FeCoNi in P3m1 / r2SCAN meta-GGA / electronic density of states near the Fermi level (within about 0.2 eV): 0.973 states/eV per atom / mean Fermi speed: 2.996 10⁵ m/s / DOS spin polarization near E<sub>F</sub>: -72.75 % / max. atomic spin moment m<sub>s</sub>: 2.767 Bohr magnetons
MgSnBi2 in R3m / DFT-LDA (remark: doubtful) / electronic density of states near the Fermi level (within about 0.2 eV): 0.214 states/eV per atom